| compound | case | method | remark | forward activation barrier from the adsorbed reactant [eV] |
|---|---|---|---|---|
| *Ru(CH<sub>2</sub>CHCHCH) → *Ru + *CH<sub>2</sub>CHCHCH on Ru(10-15) | - | rev-vdW-DF2 | this method missed its lab check | 0.47 |
| the reaction Mo(CH2CHCH2)Cp(CO)2* → Mo(CH2CHCH2)Cp(CO)* + CO* on Mo(110) precovered with 2.9 CH2CHCH2 per nm² | 1.75 nm² cell | r2SCAN+rVV10//rev-vdW-DF2 | the same calculation in rev-vdW-DF2 missed its lab check on clean surfaces' barriers; the layer rearranges into a higher form than its reference, and a lower one may exist; an adsorbed state may be short-lived; the search may have missed a lower arrangement of the layer; only an estimate, as no saddle converged | 0.47 |